DFT results

| Crystal | Space group | System | observed | Method | Surface energy [J/m²] |
|---|---|---|---|---|---|
| La3Ga | Pm-3m | (100) surface | - | GGA-PBE | 0.75 |
| (0001) Th4RbAs5 surface | No. 166 | another cut | - | GGA-PBE | 0.64 |
| (01-12) α-aluminum(III) oxide surface | No. 167 | - | Al2O3 (R-3c): mean surface energy = 1 J/m² (from equilibrium with liquid nickel, sessile drop) | r²SCAN | 1.94 |
| (10-11) Cd2SrI6 surface | No. 162 | - | - | r2SCAN+rVV10 | 0.16 |
| (111) Re3P7 surface | No. 229 | - | - | r²SCAN | 1.09 |
| AlSbO4 (aluminium antimonate) | No. 30 | (102)-oriented surface | - | r2SCAN+rVV10 | 1.79 |
| (10-11) GaPd3Ca2 surface | No. 166 | another cut | - | r²SCAN | 1.10 |
| Cs2PdI2Cl4 | I4/mmm | (312) surface | - | r2SCAN+rVV10 | 0.29 |
| Ba3ScTe5 | P63/mcm | (10-11) surface | - | r2SCAN+rVV10 | 0.60 |
| (0001) InTi2N surface | No. 194 | - | - | r2SCAN+rVV10 | 2.15 |
| (10-11) Rh3CeB2 surface | No. 191 | - | - | r²SCAN | 1.76 |
| Ir2ZnB2 | I4/mmm | (105) surface | - | GGA-PBE | 1.93 |